## Au₃Ca₂In₂Pd [P3m1], Na_Ca center (14-fold site), 1-in-8 replacement
r²SCAN results
density of states within about 0.4 eV of the Fermi level: 0.416 states/eV per atom

## 6R-TaS2 [R3m], V substituting for Ta (site 2 of 2), 1 in 8
LDA results
density of states within about 0.4 eV of the Fermi level: 0.536 states/eV per atom
spin polarisation near the Fermi level: -2.62 %
net spin moment of the cell: 1.093 μB
largest spin moment on one atom: 0.795 μB

## Co₅Si₃ [P6₃/mcm], Fe_Co center (8-fold site), 1-in-20 replacement
r2SCAN+rVV10 results
remark: doubtful: the cells may be in different spin or electronic states, so their differences needn't come from the stated change
density of states within about 0.4 eV of the Fermi level: 0.523 states/eV per atom
spin polarisation near the Fermi level: -45.89 %
net spin moment of the cell: 20.26 μB
largest spin moment on one atom: 1.649 μB

## MgPt₈ [I4/mmm], Ag_Pt center (next to 1 Mg and 11 Pt), 1-in-24 replacement
HSE results
density of states within about 0.4 eV of the Fermi level: 0.707 states/eV per atom

## Nb4ReMo [P2/m]
GGA-PBEsol results
density of states within about 0.4 eV of the Fermi level: 0.624 states/eV per atom

## Mg₂Pt₉Ru [P4/mmm]
HSE results
density of states within about 0.4 eV of the Fermi level: 0.613 states/eV per atom

## ordered LaIn₀.₂Al₀.₈ [P4/mmm], neutral Va_La center (site 3 of 3), calculated in a cell of 40 atoms
HSE12s results
density of states within about 0.4 eV of the Fermi level: 0.496 states/eV per atom

## PdTa [P4/nmm], Mo_Pd center, 1-in-16 replacement
HSE results
density of states within about 0.4 eV of the Fermi level: 0.405 states/eV per atom

## BiIn₂Ni₆Sb [P6̄m2], neutral Sb_In center, calculated in a cell of 30 atoms
MS0 results
density of states within about 0.4 eV of the Fermi level: 0.542 states/eV per atom

## ScZrS [P4/nmm], neutral Sc-on-S antisite, 24-atom cell
TM results
density of states within about 0.4 eV of the Fermi level: 0.830 states/eV per atom

## Co₅RuTa₂ [Cmmm], Pd_Ru center, 1-in-4 replacement
MS-B86bl results
density of states within about 0.4 eV of the Fermi level: 0.796 states/eV per atom

## TaW6Al [P4/mmm], neutral Ta vacancy, 32-atom cell
GGA-PBEsol results
density of states within about 0.4 eV of the Fermi level: 0.738 states/eV per atom

## Y3TiGa12 [P4/mmm]
r2SCAN+SOC results
density of states within about 0.4 eV of the Fermi level: 0.393 states/eV per atom

## CHf₄N₃ [P4/mmm]
SCAN+rVV10 results
density of states within about 0.4 eV of the Fermi level: 0.258 states/eV per atom

## AsHfTi [I4/mmm]
SCAN+rVV10 results
density of states within about 0.4 eV of the Fermi level: 0.505 states/eV per atom

## FeCo4Al5 [P4/mmm]
GGA-PBEsol results
density of states within about 0.4 eV of the Fermi level: 0.567 states/eV per atom
spin polarisation near the Fermi level: -15.59 %
largest spin moment on one atom: 0.389 μB